{"formula": "ordered CdSi0.5Ge0.5O3", "sg": "#146", "xc": "HSE06", "density [g/cm³]": 6.442, "mean distance to the nearest neighbour [Å]": 1.890, "lattice constant a [Å]": 5.000, "lattice constant c [Å]": 15.05, "mean distance from Si to its 6 nearest neighbours [Å]": 1.809, "mean distance from Ge to its 6 nearest neighbours [Å]": 1.902}
{"formula": "ScY2Ge2", "sg": "#127", "case": "(100) slab, d_slab = 7.3 Å", "xc": "HSE06", "work function [eV]": 3.06}
{"formula": "ZnHgMgTe3", "sg": "#8", "case": "(010) slab, d_slab = 8.9 Å", "xc": "HSEsol", "calculated band gap [eV]": 2.27}
{"formula": "Ru2TiSi", "sg": "#225", "case": "(110) slab, d_slab = 6.3 Å", "xc": "HISS", "work function [eV]": 4.37}
{"formula": "BaCa2Au2", "sg": "Cmc21", "case": "neutral Au vacancy (7-fold site), 30-atom cell, from the pure elements", "xc": "BEEF-vdW", "remark": "doubtful: it includes the strain energy of another functional's geometry", "formation energy [eV]": 1.71}
{"formula": "CaHI", "case": "strontium-for-calcium substitution (Sr_Ca) in a sheet, Sr doping level: 25%", "xc": "HSE06", "ionization energy [eV]": 7.19}
{"formula": "NiSeS", "sg": "#198", "case": "(001) slab, d_slab = 11.3 Å", "xc": "HSE06", "work function [eV]": 4.78}
{"formula": "Ti2FePtSb2", "sg": "I-42d", "case": "(110) surface, 4.3 Å film", "xc": "vdW-DF3-opt2", "ionization energy [eV]": 4.48}
{"formula": "InSb-IV", "sg": "#63", "xc": "r2SCAN", "density of states within about 0.4 eV of the Fermi level [states/eV per atom]": 0.373}
{"formula": "ZnRu6Si5", "sg": "#12", "case": "lead-for-silicon substitution (Pb_Si) (site 1 of 3), substituted fraction x = 1/10", "xc": "r2SCAN", "substitution energy [eV]": 3.84}
{"formula": "Y5ScSb6", "sg": "C2/m", "xc": "PBEsol", "density of states within about 0.4 eV of the Fermi level [states/eV per atom]": 0.168}
{"formula": "ZrTiAs2Te2", "sg": "Imm2", "case": "neutral Ti vacancy, 30-atom cell, from the pure elements", "xc": "LDA", "remark": "doubtful: it includes the strain energy of another functional's geometry", "formation energy [eV]": 4.25}
{"formula": "AuNi5", "sg": "#65", "xc": "PBEsol", "volume [Å³ per atom]": 11.5}
{"formula": "TaNb2Mo3", "sg": "Cmmm", "xc": "HSE06", "remark": "doubtful: it includes the strain energy of another functional's geometry", "formation energy [eV per atom]": -0.09}
{"formula": "Al2ZnPt3Zr3", "sg": "#38", "xc": "PET-OMat-S (machine-learned potential)", "shear modulus (Hill average) [GPa]": 60.26, "Young's modulus (Hill average) [GPa]": 159.0, "Poisson's ratio (Hill average)": 0.319, "longitudinal speed of sound in a polycrystal [km/s]": 4.736, "transverse speed of sound in a polycrystal [km/s]": 2.441, "elastic Debye temperature [K]": 311.4}
{"formula": "NbMo5PtAg", "sg": "Pmm2", "case": "Au substituting for Ag, 1 in 4", "xc": "r2SCAN", "substitution energy [eV]": -1.02}